ilmenite zinc tin trioxide(0001), 14.0 Å thick layer / r2SCAN / conduction band minimum below the vacuum level: 4.5 eV
Cs₂PbF₂Cl₂(100) [I4/mmm], 9.7 Å thick layer / PBEsol / conduction band minimum below the vacuum level: 1.5 eV
diphosphorus trisulfide [Pmn2₁], isolated sheet, 4 monolayers / PBEsol+D3(BJ) / conduction band minimum below the vacuum level: 3.7 eV
LaAuSTe [R3̄m], isolated sheet, 2 monolayers / HSE12s (remark: doubtful) / conduction band minimum below the vacuum level: 4.9 eV
BeZn2SSe2 [Imm2], (100) surface, 7.6 Å film / HSE06 / conduction band minimum below the vacuum level: 3.0 eV
wurtzite indium monobismuthide(112̄0), 9.5 Å thick layer / PBEsol / conduction band minimum below the vacuum level: 3.9 eV
lunar caustic(001) [P2₁2₁2], 15.3 Å thick layer / r2SCAN / conduction band minimum below the vacuum level: 4.2 eV
KGaSe₂(001) [C2/c], 5.4 Å thick layer / SCAN+rVV10 / conduction band minimum below the vacuum level: 2.6 eV
InSiTe₃, isolated sheet / HSE06 / conduction band minimum below the vacuum level: 4.2 eV
LuCuO3 [Pnma], (100) surface, 6.1 Å film / HSE12s+SOC / conduction band minimum below the vacuum level: 5.2 eV
Ca₂HfPbO₆(010) [P2₁/c], 11.6 Å thick layer / r2SCAN+rVV10 / conduction band minimum below the vacuum level: 4.1 eV
CeIrSb [Pnma], (010) surface, 6.8 Å film / r2SCAN / conduction band minimum below the vacuum level: 3.5 eV
HgSnSe(112̄0) [P3m1], 8.3 Å thick layer / r2SCAN / conduction band minimum below the vacuum level: 3.7 eV
cadmium polonide(110) [F4̄3m], 9.5 Å thick layer / r2SCAN / conduction band minimum below the vacuum level: 4.0 eV
WSTe [Imm2], isolated sheet, 1 monolayer / HISS / conduction band minimum below the vacuum level: 3.7 eV
MnGe₄Se₅, slab cut parallel to the (100) plane, roughly 9 angstroms thick / HSE06 / conduction band minimum below the vacuum level: 3.2 eV
ErSeO₃Cl(010) [Pnma], 6.9 Å thick layer / HSEsol / conduction band minimum below the vacuum level: 3.1 eV
TlNi₃O₆(010) [C2/m], 8.4 Å thick layer / HSE06 / conduction band minimum below the vacuum level: 5.0 eV
silver gallium ditelluride(100) [P2₁/c], 7.6 Å thick layer / r2SCAN+rVV10 / conduction band minimum below the vacuum level: 3.7 eV
ZnS₂C₂O₆F₆ [R3̄], isolated sheet, 2 monolayers / LDA / conduction band minimum below the vacuum level: 2.2 eV
scheelite-type LiBiF₄(001), 11.2 Å thick layer / r2SCAN+D3(BJ)-ATM / conduction band minimum below the vacuum level: 3.1 eV
In₂GaAl₂As₅(100) [C2], 9.2 Å thick layer / PBEsol / conduction band minimum below the vacuum level: 4.0 eV
TaMoReSe₆, isolated sheet / LDA / conduction band minimum below the vacuum level: 4.4 eV
Ge2SnF8, sheet / PBEsol / conduction band minimum below the vacuum level: 3.8 eV